Calculated properties

## underdense amorphous InGaZnO4 of density 5.53 g/cm³, Zn atom (bonded to 4 O at 1.94 to 2.14 Å), sample 5, generated by quenching, no defect introduced
r2SCAN with semicore states results
remark: such values missed their lab check; a learned potential made the glass
⁶⁷Zn NMR quadrupolar coupling parameter C_Q: -20.4 MHz

## a-In–Ga–Zn–O with cation ratio In:Ga:Zn = 1:4:1, Ga atom (with a share of the trapped electrons; neighbours O at 1.87, 1.89 and 1.93 Å; nearest metal In at 2.60 Å; 3.46 Å from the defect) at interstitial H (charge -1; as a hydroxyl; nearest metals Ga at 2.4 Å, Ga at 2.4 Å, Ga at 2.5 Å, In at 2.7 Å and In at 2.9 Å)
HSE06 ΔSCF on r2SCAN geometries results
remark: not checked against measurements; a learned potential made the glass; metals trap two of the electrons, and in HSE06 such forms are almost never as stable as charge +1; includes a lasting rearrangement of the glass; without the cell's charged background, about 0.2 eV higher per unit of positive charge
Ga 2p core-level shift (CLS) from the mean Ga binding energy in the pristine film: -0.43 eV

## Al substituted for W at the (211) twin boundary of C11b-type WSi2, segregation site: most open W, boundary area per solute atom = 0.85 nm²
r²SCAN results
remark: not checked against measurements
energy change on moving the solute from a substitutional site in bulk WSi2 to the segregation site: -0.90 eV

## NbIr (space group Pmma)
r2SCAN with spin–orbit coupling results
remark: not checked against measurements; the lattice has imaginary phonons at 295 K in one or more functionals
SF, summed over both spins: 35.1 Å⁻²
mean Fermi velocity vF: 4.90 ×10⁵ m/s
N(EF): 0.794 states/(eV atom)

## h-BN (space group P63/mmc), C on B's site, at the measured lattice, charge 0, spin 1/2, about C3v symmetry, nucleus: C with 3 N at 1.41 Å, part of the defect and with the most spin
DD-PBE0 on HSE06 geometries results
isotropic HFCC for ¹³C: 116 MHz
¹³C anisotropic hyperfine parameter b (A∥ = a + 2b): 69.4 MHz
∫(ρ↑ − ρ↓) dV over the atom's Voronoi cell: 0.567 electrons

## NH* dissociation to H* and N* on the Rh(211) surface
harmonic transition-state theory on optB88-vdW//rev-vdW-DF2 results
remark: the same calculation in rev-vdW-DF2 missed its lab check on barriers
log₁₀ of the forward rate constant kf (s⁻¹) at 200 °C: 2.9
log₁₀ of the forward rate constant kf (s⁻¹) at 300 °C: 4.7
log₁₀ of the forward rate constant kf (s⁻¹) at 400 °C: 6.0
300 °C reverse rate constant per site at unit coverages, log10(k/s⁻¹): 2.7

## a-In–Ga–Zn–O with cation ratio In:Ga:Zn = 2:1:1, O atom (bonded to 1 In, 1 Ga and 1 Zn; 3.72 Å from the defect) at an O vacancy (charge +2; the missing O was bonded to 2 In and 2 Zn; nearest metals Zn at 1.8 Å, Zn at 2.1 Å, In at 2.3 Å, In at 2.7 Å and Ga at 3.3 Å)
LAK on r2SCAN geometries results
remark: such values missed their lab check; a learned potential made the glass; includes a lasting rearrangement of the glass
¹⁷O C_Q: 4.76 MHz

## RuCp2 adsorbed on bare C54-TiSi2(001), undissociated, 0.64 molecules/nm²
rev-vdW-DF2 results
remark: not checked against measurements; partly dissociated, with a bond stretched by over 18%; the thin slab distorts; the surface is metastable, as it has a lower form
adsorption energy E_ads (negative = exothermic): -2.15 eV

## a-Al2O3 (7.2 F/nm²), O atom (bonded to 2 H, and to Al of the surface; donating an H bond to F) of intact adsorbed H2O, adsorption density 0.90 nm⁻²
r2SCAN+rVV10 results
remark: one small patch, and a learned potential made the glass; the surface is metastable, as it has a lower form; a bond of the surface opens
d_min(O–H): 0.96 Å
largest bonded O–H distance: 0.98 Å
O(adsorbate)-Al(surface) bond distance: 1.95 Å
H···F distance of the donated hydrogen bond: 1.94 Å
vertical offset Δz from the highest non-H atom of the pre-adsorption surface: 0.2 Å

## a-MoO3 with 4.1 OH/nm² (Mo native oxide model), reaction Mo(NMe2)4 → Mo(NMe2)3* + NMe2* (with one of the surface's O pulled off it and onto the Mo; Mo(NMe2)4 = tetrakis(dimethylamido)molybdenum), at a gas pressure of 10 Pa, in a 1.46 nm² simulation cell
transition-state theory on rev-vdW-DF2//r2SCAN+rVV10 results
remark: this method missed its lab check on sticking probabilities; from a constrained structure, not a true saddle; its electronic state is in doubt; one patch of a glass that a learned potential made; with estimated vibrations
log10[k(250 °C)/s⁻¹] for the adsorbed precursor state reacting: -6.7

## diamond cubic Si, arsenic interstitial defect (As_i), charge 0, spin 1/2, about Cs symmetry, nucleus: Si with 4 Si at 2.36 Å, 5.29 Å from the atom with the most spin, mean of 2 alike
r2SCAN on HSE06 geometries results
∫(ρ↑ − ρ↓) dV over the atom's Voronoi cell: 0.010 electrons

## adsorbed COOH on the iridium (111) surface already bearing 1.9 methylcyclopentadienyl groups per square nanometer, 1.61 nm² surface supercell
r2SCAN+rVV10//rev-vdW-DF2 results
remark: the same calculation in rev-vdW-DF2 missed its lab check on clean surfaces
reaction energy to form it from the gases H2O, CH4 and H2: 0.99 eV